At the HSE06 level, the (1 1 0) face of half-Heusler ZrNiBi (8.8 Å film) shows a theoretical bandgap of 0.00 eV. At the LDA level, a two-dimensional (2D) nanosheet of GaAlSeS (P-3m1) (1 layer) shows a theoretical bandgap of 2.03 eV. At the HSE06+D3 level, a two-dimensional (2D) nanosheet of Hf2TiS4Se2 (C2/m) (2 layers) shows a theoretical bandgap of 1.06 eV. According to HSE06, the (1 0 1) face of Zr4NbGa3 (I4/mcm) (11.7 Å film) has a theoretical bandgap of 0.00 eV. At the PBEsol level, the (1 0 0) face of Ag2SnTe3 (Cmc2_1) (20.2 Å film) shows a theoretical bandgap of 0.26 eV. In experiments on bulk Ag2SnTe3 (phase not stated), the band gap is 0.08 eV (electrical). According to HSE06, the (1 0 0) face of CaRh2Ge2 (P4/nmm) (8.4 Å film) has a theoretical bandgap of 0.00 eV. According to HSEsol, the (10-10) surface of AuGa (P63/mmc) (10.0 Å film) has a theoretical bandgap of 0.00 eV. Experimentally, bulk AuGa (B31, Pnma) has a band gap of 0 eV (a metal, no gap). According to GW (G0W0 from HSE06), YSc3Rh4Te4 (P-43m) has a theoretical bandgap of 0.84 eV. At the HISS level, the (11-20) surface of MgZn3Se3Te (P3m1) (6.2 Å film) shows a theoretical bandgap of 3.35 eV. According to HISS, the (010) surface of YGe2NbO6 (Amm2) (6.2 Å film) has a theoretical bandgap of 4.46 eV. At the HSE03 level, the (1 0 1) face of SrMgZn (P4/nmm) (7.9 Å film) shows a theoretical bandgap of 0.00 eV. At the PBEsol level, the (0 0 1) face of B19 MoRh (14.3 Å film) shows a theoretical bandgap of 0.00 eV. Experiment gives bulk MoRh (phase not stated) a band gap of 0 eV (a metal, no gap). At the HSEsol level, InSbS (C2/m) shows a theoretical bandgap of 1.28 eV. At the SG4 level, Ti2RuSi2 (P4/mbm) shows a theoretical bandgap of 0.00 eV. At the HISS level, the (10-10) face of Tl2MnGeCl6 (R-3) (8.3 Å film) (remark: not the ground state; doubtful: the cells may differ in a second way, such as a distortion that only some of them made, so their differences needn't come from the stated change) shows a theoretical bandgap of 4.79 eV. At the HSE06 level, Sn3TeO4Br2 (Amm2) shows a theoretical bandgap of 1.96 eV. According to r²SCAN+SOC, Mg2Pt3Pd8 (P-1) has a theoretical bandgap of 0.00 eV. At the HSE06 level, the (110) surface of Fe3Co2Ni (P4mm) (5.2 Å film) shows a theoretical bandgap of 0.00 eV. According to LDA, Ca2Ni2Zn (Immm) has a theoretical bandgap of 0.00 eV. According to r2SCAN, Cu4Sn (P4/nbm) has a theoretical bandgap of 0.00 eV. According to HSE06, the (1 1 0) face of La2IrPd (Fm-3m) (7.6 Å film) has a theoretical bandgap of 0.00 eV. According to HSE06, the (10-10) face of Rh2Co (P-3m1) (9.1 Å film) has a theoretical bandgap of 0.00 eV. At the HSE06 level, the (100) surface of La2Ni2Ga (Cmmm) (7.9 Å film) shows a theoretical bandgap of 0.00 eV. At the HSE06 level, Sc4SnC2Se (P-6m2) shows a theoretical bandgap of 0.00 eV.